Relaxed structures from a DFT study of AlEt3 adsorbed on bare MgO(100)

They can include metastable forms and reference structures, such as a clean host or a free molecule. Learned potentials proposed many of the starting structures, and made any amorphous part.

A slab (AlC6H15Mg48O48), relaxed in r2SCAN+rVV10 with the first 32 atoms held:
118
Lattice="11.8655 0 0 0 11.8655 0 0 0 25" pbc="T T F"
O 1.464 1.476 5
O 4.431 1.476 5
O 7.397 1.476 5
O 10.364 1.476 5
Mg 2.948 2.96 5.04
Mg 5.915 2.96 5.04
Mg 8.881 2.96 5.04
Mg 11.847 2.96 5.04
O 1.464 4.442 5
O 4.431 4.442 5
O 7.397 4.442 5
O 10.364 4.442 5
Mg 2.948 5.926 5.04
Mg 5.915 5.926 5.04
Mg 8.881 5.926 5.04
Mg 11.847 5.926 5.04
O 1.464 7.408 5
O 4.431 7.408 5
O 7.397 7.408 5
O 10.364 7.408 5
Mg 2.948 8.892 5.04
Mg 5.915 8.892 5.04
Mg 8.881 8.892 5.04
Mg 11.847 8.892 5.04
O 1.464 10.375 5
O 4.431 10.375 5
O 7.397 10.375 5
O 10.364 10.375 5
Mg 2.948 11.859 5.04
Mg 5.915 11.859 5.04
Mg 8.881 11.859 5.04
Mg 11.847 11.859 5.04
O 2.932 0.007 7.15
O 11.863 0.009 7.138
Mg 1.472 1.48 7.094
Mg 4.427 1.476 7.137
Mg 7.396 1.475 7.114
Mg 10.362 1.477 7.122
O 2.935 2.946 7.15
O 11.861 2.943 7.142
O 5.915 2.959 7.115
O 8.882 2.962 7.114
Mg 1.466 4.44 7.132
Mg 4.434 4.447 7.118
Mg 7.397 4.445 7.117
Mg 10.361 4.445 7.119
O 2.948 5.926 7.115
O 5.919 5.93 7.112
O 8.88 5.926 7.117
O 11.843 5.924 7.116
Mg 1.464 7.407 7.115
Mg 4.433 7.409 7.118
Mg 7.397 7.409 7.117
Mg 10.361 7.408 7.118
O 2.949 8.893 7.115
O 5.916 8.891 7.116
O 8.88 8.891 7.117
O 11.843 8.892 7.114
Mg 1.467 10.374 7.126
Mg 4.433 10.373 7.122
Mg 7.396 10.373 7.118
Mg 10.358 10.37 7.116
O 5.913 11.856 7.116
O 8.881 11.855 7.114
O 4.438 1.47 9.226
O 7.4 1.476 9.231
O 10.362 1.472 9.202
Mg 5.927 2.959 9.194
Mg 8.871 2.957 9.197
Mg 11.791 2.999 9.238
O 1.452 4.443 9.212
O 7.4 4.442 9.233
O 4.455 4.469 9.208
O 10.351 4.45 9.235
Mg 2.95 5.938 9.202
Mg 5.918 5.931 9.196
Mg 8.877 5.927 9.202
Mg 11.846 5.932 9.198
O 1.464 7.408 9.233
O 4.431 7.411 9.233
O 7.398 7.409 9.236
O 10.363 7.409 9.234
Mg 2.946 8.882 9.2
Mg 5.916 8.889 9.2
Mg 8.877 8.889 9.201
Mg 11.847 8.882 9.196
O 1.452 10.371 9.206
O 4.444 10.358 9.228
O 7.398 10.376 9.235
O 10.354 10.366 9.231
Mg 11.8 11.812 9.208
Mg 5.922 11.859 9.199
Mg 8.871 11.859 9.197
Mg 3.011 3.028 9.275
Mg 2.994 11.799 9.268
O 1.459 1.481 9.5
H 3.893 3.266 11.286
Al 1.675 1.598 11.352
H 3.252 11.232 11.486
H 10.621 0.211 11.559
H 1.931 4.957 11.565
H 11.158 2.746 11.665
H 1.579 10.929 11.832
C 2.981 3.061 11.863
C 2.369 11.679 11.972
C 11.764 1.986 12.186
C 2.42 4.399 12.369
C 10.887 0.758 12.472
H 3.402 2.527 12.729
H 3.191 5.041 12.808
H 9.941 1.008 12.964
H 11.407 0.045 13.117
H 0.129 2.472 13.145
H 1.658 4.247 13.137
C 2.696 11.781 13.475
H 3.599 0.506 13.648
H 2.857 10.804 13.94
H 1.89 0.404 14.031

A slab (AlC6H15Mg48O48), relaxed in r2SCAN+rVV10 with the first 32 atoms held:
118
Lattice="11.8655 0 0 0 11.8655 0 0 0 25" pbc="T T F"
O 1.464 1.476 5
O 4.431 1.476 5
O 7.397 1.476 5
O 10.364 1.476 5
Mg 2.948 2.96 5.04
Mg 5.915 2.96 5.04
Mg 8.881 2.96 5.04
Mg 11.847 2.96 5.04
O 1.464 4.442 5
O 4.431 4.442 5
O 7.397 4.442 5
O 10.364 4.442 5
Mg 2.948 5.926 5.04
Mg 5.915 5.926 5.04
Mg 8.881 5.926 5.04
Mg 11.847 5.926 5.04
O 1.464 7.408 5
O 4.431 7.408 5
O 7.397 7.408 5
O 10.364 7.408 5
Mg 2.948 8.892 5.04
Mg 5.915 8.892 5.04
Mg 8.881 8.892 5.04
Mg 11.847 8.892 5.04
O 1.464 10.375 5
O 4.431 10.375 5
O 7.397 10.375 5
O 10.364 10.375 5
Mg 2.948 11.859 5.04
Mg 5.915 11.859 5.04
Mg 8.881 11.859 5.04
Mg 11.847 11.859 5.04
Mg 1.465 1.478 7.122
Mg 4.43 1.479 7.116
Mg 7.393 1.48 7.118
Mg 10.364 1.472 7.139
O 2.95 2.962 7.114
O 5.911 2.964 7.112
O 8.879 2.96 7.115
O 11.848 2.958 7.118
Mg 1.466 4.44 7.119
Mg 4.431 4.442 7.116
Mg 7.395 4.443 7.118
Mg 10.365 4.44 7.116
O 2.949 5.924 7.116
O 5.914 5.926 7.117
O 8.879 5.928 7.116
O 11.849 5.927 7.115
Mg 1.47 7.403 7.117
Mg 4.432 7.406 7.117
Mg 7.395 7.405 7.119
Mg 10.364 7.407 7.125
O 2.948 8.888 7.113
O 5.916 8.887 7.114
O 8.9 8.907 7.142
O 11.829 8.909 7.142
Mg 1.464 10.376 7.129
Mg 4.432 10.374 7.113
Mg 7.399 10.377 7.128
Mg 10.363 10.386 7.09
O 8.894 11.844 7.148
O 2.947 11.858 7.114
O 5.913 11.859 7.113
O 11.833 11.842 7.152
O 1.485 1.49 9.218
O 4.429 1.475 9.231
O 7.37 1.498 9.211
O 10.358 1.481 9.221
Mg 2.95 2.96 9.199
Mg 5.908 2.963 9.195
Mg 8.879 2.971 9.194
Mg 11.849 2.966 9.207
O 1.465 4.443 9.234
O 4.431 4.443 9.235
O 7.398 4.445 9.234
O 10.364 4.445 9.233
Mg 2.95 5.921 9.2
Mg 5.912 5.923 9.202
Mg 8.882 5.917 9.199
Mg 11.847 5.914 9.199
O 1.475 7.395 9.225
O 4.432 7.408 9.233
O 7.392 7.399 9.237
O 10.365 7.41 9.212
Mg 0.026 8.844 9.219
Mg 8.842 8.843 9.228
Mg 2.958 8.889 9.196
Mg 5.907 8.891 9.194
O 1.472 10.358 9.214
O 4.433 10.374 9.23
O 7.396 10.363 9.202
Mg 2.961 11.858 9.192
Mg 5.9 11.86 9.196
Mg 0.042 0.047 9.279
Mg 8.807 0.052 9.275
O 10.363 10.377 9.521
H 0.985 11.684 11.293
H 8.371 0.795 11.358
Al 10.305 10.672 11.367
H 0.099 7.8 11.469
H 11.214 1.929 11.612
H 6.897 10.563 11.558
H 9.467 8.228 11.857
C 0.077 11.746 11.909
C 8.69 11.762 11.906
C 10.231 8.9 12.28
C 11.741 1.335 12.367
C 11.547 8.125 12.43
C 7.437 11.018 12.393
H 0.819 1.839 12.596
H 9.17 0.348 12.789
H 0.388 11.155 12.784
H 0.453 8.735 12.908
H 6.739 11.671 12.928
H 11.443 7.214 13.03
H 7.696 10.203 13.073
H 11.125 1.386 13.267
H 9.851 9.124 13.288

A slab (AlC6H15Mg48O48), relaxed in r2SCAN+rVV10 with the first 32 atoms held:
118
Lattice="11.8655 0 0 0 11.8655 0 0 0 25" pbc="T T F"
O 1.464 1.476 5
O 4.431 1.476 5
O 7.397 1.476 5
O 10.364 1.476 5
Mg 2.948 2.96 5.04
Mg 5.915 2.96 5.04
Mg 8.881 2.96 5.04
Mg 11.847 2.96 5.04
O 1.464 4.442 5
O 4.431 4.442 5
O 7.397 4.442 5
O 10.364 4.442 5
Mg 2.948 5.926 5.04
Mg 5.915 5.926 5.04
Mg 8.881 5.926 5.04
Mg 11.847 5.926 5.04
O 1.464 7.408 5
O 4.431 7.408 5
O 7.397 7.408 5
O 10.364 7.408 5
Mg 2.948 8.892 5.04
Mg 5.915 8.892 5.04
Mg 8.881 8.892 5.04
Mg 11.847 8.892 5.04
O 1.464 10.375 5
O 4.431 10.375 5
O 7.397 10.375 5
O 10.364 10.375 5
Mg 2.948 11.859 5.04
Mg 5.915 11.859 5.04
Mg 8.881 11.859 5.04
Mg 11.847 11.859 5.04
O 2.932 0.008 7.15
O 11.863 0.01 7.138
Mg 1.473 1.48 7.093
Mg 4.427 1.476 7.137
Mg 7.396 1.475 7.114
Mg 10.362 1.477 7.123
O 2.935 2.946 7.15
O 11.861 2.942 7.142
O 5.915 2.959 7.115
O 8.882 2.962 7.114
Mg 1.466 4.44 7.132
Mg 4.434 4.447 7.118
Mg 7.397 4.445 7.117
Mg 10.361 4.446 7.119
O 2.948 5.926 7.115
O 5.919 5.93 7.112
O 8.88 5.926 7.117
O 11.843 5.924 7.115
Mg 1.464 7.407 7.115
Mg 4.433 7.409 7.118
Mg 7.397 7.409 7.117
Mg 10.361 7.408 7.118
O 2.949 8.893 7.115
O 5.916 8.891 7.115
O 8.88 8.891 7.117
O 11.843 8.892 7.114
Mg 1.467 10.374 7.126
Mg 4.433 10.373 7.121
Mg 7.396 10.373 7.118
Mg 10.358 10.37 7.116
O 5.914 11.857 7.116
O 8.882 11.855 7.114
O 4.438 1.47 9.226
O 7.401 1.476 9.231
O 10.362 1.472 9.203
Mg 5.927 2.959 9.194
Mg 8.871 2.957 9.197
Mg 11.792 2.999 9.237
O 1.452 4.443 9.211
O 7.4 4.442 9.233
O 4.455 4.469 9.208
O 10.351 4.45 9.235
Mg 2.95 5.939 9.201
Mg 5.918 5.931 9.196
Mg 8.877 5.927 9.201
Mg 11.846 5.932 9.197
O 1.464 7.408 9.232
O 4.431 7.411 9.232
O 7.398 7.409 9.236
O 10.364 7.408 9.234
Mg 2.946 8.882 9.2
Mg 5.916 8.889 9.2
Mg 8.877 8.889 9.201
Mg 11.847 8.882 9.195
O 1.452 10.371 9.206
O 4.445 10.358 9.227
O 7.399 10.376 9.234
O 10.354 10.366 9.231
Mg 11.8 11.812 9.209
Mg 5.922 11.859 9.199
Mg 8.871 11.859 9.197
Mg 3.01 3.029 9.276
Mg 2.995 11.799 9.269
O 1.46 1.481 9.502
H 3.887 3.279 11.291
Al 1.682 1.595 11.354
H 3.281 11.242 11.472
H 10.637 0.188 11.555
H 1.918 4.96 11.557
H 11.163 2.727 11.676
H 1.614 10.923 11.83
C 2.974 3.07 11.866
C 2.397 11.68 11.965
C 11.77 1.965 12.193
C 2.402 4.405 12.366
C 10.896 0.734 12.47
H 3.395 2.541 12.735
H 3.166 5.052 12.81
H 9.946 0.981 12.958
H 11.414 0.021 13.117
H 1.634 4.25 13.127
H 0.133 2.446 13.155
C 2.737 11.78 13.465
H 3.632 0.518 13.634
H 2.92 10.802 13.921
H 1.928 0.384 14.034

A slab (AlC6H15Mg48O48), relaxed in r2SCAN+rVV10 with the first 32 atoms held:
118
Lattice="11.8655 0 0 0 11.8655 0 0 0 25" pbc="T T F"
O 1.464 1.476 5
O 4.431 1.476 5
O 7.397 1.476 5
O 10.364 1.476 5
Mg 2.948 2.96 5.04
Mg 5.915 2.96 5.04
Mg 8.881 2.96 5.04
Mg 11.847 2.96 5.04
O 1.464 4.442 5
O 4.431 4.442 5
O 7.397 4.442 5
O 10.364 4.442 5
Mg 2.948 5.926 5.04
Mg 5.915 5.926 5.04
Mg 8.881 5.926 5.04
Mg 11.847 5.926 5.04
O 1.464 7.408 5
O 4.431 7.408 5
O 7.397 7.408 5
O 10.364 7.408 5
Mg 2.948 8.892 5.04
Mg 5.915 8.892 5.04
Mg 8.881 8.892 5.04
Mg 11.847 8.892 5.04
O 1.464 10.375 5
O 4.431 10.375 5
O 7.397 10.375 5
O 10.364 10.375 5
Mg 2.948 11.859 5.04
Mg 5.915 11.859 5.04
Mg 8.881 11.859 5.04
Mg 11.847 11.859 5.04
O 11.861 0.01 7.145
Mg 1.469 1.468 7.088
Mg 4.428 1.476 7.135
Mg 7.397 1.477 7.114
Mg 10.363 1.474 7.124
O 2.93 2.943 7.146
O 11.864 2.942 7.137
O 5.913 2.963 7.116
O 8.882 2.963 7.114
Mg 1.467 4.445 7.124
Mg 4.434 4.445 7.121
Mg 7.396 4.445 7.118
Mg 10.359 4.448 7.116
O 2.95 5.925 7.114
O 5.915 5.926 7.117
O 8.88 5.926 7.117
O 11.844 5.925 7.115
Mg 1.465 7.411 7.116
Mg 4.433 7.41 7.118
Mg 7.397 7.408 7.117
Mg 10.362 7.41 7.118
O 2.948 8.892 7.116
O 5.918 8.888 7.112
O 8.88 8.89 7.115
O 11.844 8.893 7.116
Mg 1.465 10.379 7.136
Mg 4.434 10.371 7.119
Mg 7.398 10.373 7.117
Mg 10.361 10.373 7.12
O 5.915 11.859 7.114
O 8.881 11.857 7.114
O 2.934 0.008 7.151
O 4.437 1.489 9.221
O 7.4 1.477 9.23
O 10.363 1.485 9.202
Mg 2.986 3.012 9.248
Mg 5.921 2.96 9.2
Mg 8.871 2.96 9.195
Mg 11.803 3.006 9.205
O 1.46 4.443 9.199
O 7.398 4.443 9.235
O 4.439 4.456 9.235
O 10.356 4.45 9.234
Mg 2.946 5.935 9.198
Mg 5.916 5.929 9.202
Mg 8.878 5.929 9.202
Mg 11.849 5.935 9.199
O 1.464 7.408 9.233
O 4.431 7.406 9.233
O 7.398 7.409 9.236
O 10.364 7.408 9.234
Mg 2.951 8.882 9.206
Mg 5.918 8.889 9.196
Mg 8.877 8.89 9.2
Mg 11.846 8.884 9.197
O 1.455 10.374 9.215
O 4.455 10.353 9.207
O 7.399 10.376 9.232
O 10.346 10.363 9.227
Mg 5.928 11.858 9.191
Mg 8.87 11.86 9.198
Mg 3.012 11.794 9.279
Mg 11.787 11.815 9.258
O 1.457 1.474 9.523
H 3.986 11.759 11.259
Al 1.578 1.252 11.378
H 2.145 9.842 11.532
H 11.33 11.463 11.462
H 2.898 3.533 11.555
H 0.329 4.251 11.596
H 10.207 1.965 11.671
C 3.064 11.807 11.853
C 11.732 0.438 12.055
C 2.095 3.04 12.134
C 2.699 10.384 12.306
C 1.007 4.081 12.44
C 10.561 1.332 12.49
H 3.578 9.79 12.576
H 3.424 0.494 12.735
H 1.417 5.06 12.711
H 9.699 0.756 12.846
H 0.232 11.773 12.947
H 2.611 2.802 13.075
H 2.046 10.4 13.181
H 10.856 1.995 13.304
H 0.384 3.756 13.275

The free adsorbate (AlC6H15), relaxed in r2SCAN+rVV10:
22
AlC6H15
Al 0.168 0.021 -0.344
C 1.35 -2.205 1.092
C 0.825 -1.831 -0.309
H 1.737 -3.226 1.13
H 2.162 -1.545 1.409
H 0.566 -2.136 1.852
H 0.038 -2.535 -0.6
H 1.632 -1.965 -1.038
C 0.878 2.909 -0.217
C 1.452 1.503 -0.439
H 0.432 3.008 0.775
H 1.637 3.691 -0.307
H 0.091 3.139 -0.938
H 1.947 1.455 -1.419
H 2.264 1.311 0.275
C -2.692 -0.79 -0.116
C -1.749 0.417 -0.186
H -2.618 -1.41 -1.012
H -2.453 -1.438 0.731
H -3.741 -0.498 -0.012
H -1.889 1.055 0.698
H -2.036 1.069 -1.023
